compound & space group & system & method & remark & result \\
\hline
Ga3AlSe4 & P3m1, no. 156 & arsenic on the selenium site (site 5 of 8), 1/24 substitution & rVV10 & doubtful & net spin moment of the cell 0.112 μB; largest spin moment on one atom 0.026 μB \\
Cd3Zn3S5Se & P1, no. 1 & neutral missing zinc atom (site 1 of 3), supercell size: 24 atoms & PBEsol & doubtful: it relaxed to a cell whose proportions differ from the given one's by over 8% & net spin moment of the cell 0.244 μB; largest spin moment on one atom 0.033 μB \\
D03 Fe3Ga & Fm-3m, no. 225 & copper on the iron site (next to 8 Fe), 1/24 substitution & r²SCAN & doubtful & net spin moment of the cell 58.82 μB \\
Ba2TiSnO6 & Pmm2, no. 25 & hydrogen on the oxygen site (site 2 of 5), with 4.17% hydrogen & PBEsol & doubtful: the moment doesn't fit the electron count, so bands are partly filled on this k-mesh & net spin moment of the cell 0.556 μB; largest spin moment on one atom 0.132 μB \\
TiGaF5 & C2/c & La substituting for Ti, 1 in 4 & PBEsol+SOC & - & net spin moment of the cell 0.998 μB; largest spin moment on one atom 0.423 μB; largest orbital moment on one atom, in size 0.031 μB \\
Mn2CoAl & F-43m & Rh substituting for Co, 1 in 8 & r2SCAN+rVV10 & - & net spin moment of the cell 64 μB; largest spin moment on one atom 3.702 μB \\
chalcopyrite MgSiAs2 & - & gold on the silicon site, with 10% gold & r²SCAN & doubtful: the moment doesn't fit the electron count, so bands are partly filled on this k-mesh & net spin moment of the cell 0.751 μB; largest spin moment on one atom 0.098 μB \\
ilmenite-type MgGeO3 & - & platinum on the magnesium site, 1/8 substitution & TASK & - & net spin moment of the cell 2 μB; largest spin moment on one atom 1.427 μB; median energy of the optical transitions 12.71 eV \\
Ag3TeSe3Br & R3m, no. 160 & phosphorus on the selenium site, 1/12 substitution & r2SCAN+SOC & - & net spin moment of the cell 0.990 μB; largest spin moment on one atom 0.249 μB; largest orbital moment on one atom, in size 0.005 μB \\
Li2Cu2TiS4 & I-42m & neutral Cu vacancy, 36-atom cell & HSE06 & doubtful & net spin moment of the cell 0.500 μB; largest spin moment on one atom 0.050 μB \\
MnB2 & P6/mmm & F substituting for B, 1 in 16 & HSE06 & - & net spin moment of the cell 1.249 μB; largest spin moment on one atom 3.466 μB \\
CaGa4O7 & C2/c, no. 15 & beryllium on the gallium site (site 2 of 2), 1/8 substitution & r²SCAN & - & net spin moment of the cell 1 μB; largest spin moment on one atom 0.191 μB \\
rocksalt MgSe & Fm-3m, no. 225 & tantalum on the magnesium site, 1/27 substitution & M06-2X & - & net spin moment of the cell 3 μB; largest spin moment on one atom 1.957 μB \\
alpha-V2O5 & Pmmn, no. 59 & ruthenium on the vanadium site, 1/8 substitution & TASK & - & net spin moment of the cell 1 μB; largest spin moment on one atom 0.539 μB \\
ferroelectric orthorhombic HfO2 & - & calcium on the hafnium site, 1/8 substitution & PBEsol & - & net spin moment of the cell 2 μB; largest spin moment on one atom 0.349 μB \\
InAl2As2Sb & Pm & Ti substituting for In (next to 3 As and 1 Sb), 1 in 4 & TPSS & - & net spin moment of the cell 1 μB; largest spin moment on one atom 0.820 μB \\
Rb2HgC4N4 & I41/amd, no. 141 & neutral carbon-on-nitrogen antisite, supercell size: 44 atoms & PBEsol & - & net spin moment of the cell 1 μB; largest spin moment on one atom 0.188 μB \\
β-GaS & - & rhenium on the gallium site, 1/16 substitution & rev-vdW-DF2 & doubtful: the moment doesn't fit the electron count, so bands are partly filled on this k-mesh & net spin moment of the cell 1.124 μB; largest spin moment on one atom 0.716 μB \\
Ti4Pt4GeSi3 & I-42m, no. 121 & neutral titanium-on-platinum antisite, supercell size: 24 atoms & r²SCAN & - & net spin moment of the cell 4 μB; largest spin moment on one atom 1.229 μB \\
Mg2Cd3ZnS6 & P3m1, no. 156 & silver on the cadmium site (site 1 of 3), 1/12 substitution & r2SCAN+rVV10 & doubtful: the moment doesn't fit the electron count, so bands are partly filled on this k-mesh & net spin moment of the cell 0.804 μB; largest spin moment on one atom 0.168 μB \\
Zn6S5Se & C222, no. 21 & silver on the zinc site (next to 4 S), 1/12 substitution & BEEF-vdW & doubtful & net spin moment of the cell 0.191 μB; largest spin moment on one atom 0.035 μB \\
Fe2Pt & Fd-3m, no. 227 & iridium on the platinum site, 1/8 substitution & PBEsol & doubtful & net spin moment of the cell 39.48 μB \\
WCl3Br & C2/m, no. 12 & tellurium on the bromine site, 1/6 substitution & LDA & doubtful & net spin moment of the cell 0.006 μB; largest spin moment on one atom 0.001 μB \\
PtS & P42/m, no. 84 & boron on the platinum site (site 1 of 3), 1/16 substitution & MS-PBEl & - & net spin moment of the cell 0.997 μB; largest spin moment on one atom 0.309 μB \\
BaSr3S4 & P4/mmm, no. 123 & neutral missing sulfur atom (next to 6 Sr), supercell size: 32 atoms & PBEsol & doubtful & net spin moment of the cell 0.370 μB; largest spin moment on one atom 0.010 μB \\
BaSr3O4 & Pm-3m, no. 221 & bromine on the oxygen site (next to 2 Ba and 4 Sr), 1/16 substitution & PBEsol & doubtful: the moment doesn't fit the electron count, so bands are partly filled on this k-mesh & net spin moment of the cell 0.777 μB; largest spin moment on one atom 0.017 μB \\
chalcopyrite AgAlS2 & I-42d, no. 122 & iridium on the aluminum site, 1/8 substitution & PBEsol & - & net spin moment of the cell 2 μB; largest spin moment on one atom 0.788 μB \\
LiFePO4 & Cmcm, no. 63 & copper on the iron site, 1/4 substitution & r2SCAN+rVV10 & - & net spin moment of the cell 13 μB; largest spin moment on one atom 3.671 μB \\
bridgmanite (MgSiO3) & Pnma & As substituting for O (4-fold site), 1 in 24 & r²SCAN & - & net spin moment of the cell 1 μB; largest spin moment on one atom 0.343 μB \\
AlSb & F-43m & Ag substituting for Al, 1 in 27 & r²SCAN & doubtful: the moment doesn't fit the electron count, so bands are partly filled on this k-mesh & net spin moment of the cell 1.25 μB; largest spin moment on one atom 0.109 μB \\
MgZnS2 & P-4m2, no. 115 & antimony on the zinc site, 1/8 substitution & r2SCAN+D3(BJ) & - & net spin moment of the cell 1 μB; largest spin moment on one atom 0.301 μB \\
V2WMoTe8 & P3m1 & neutral V vacancy (site 1 of 2), 48-atom cell & rVV10 & doubtful: the moment doesn't fit the electron count, so bands are partly filled on this k-mesh & net spin moment of the cell 4.853 μB; largest spin moment on one atom 1.046 μB \\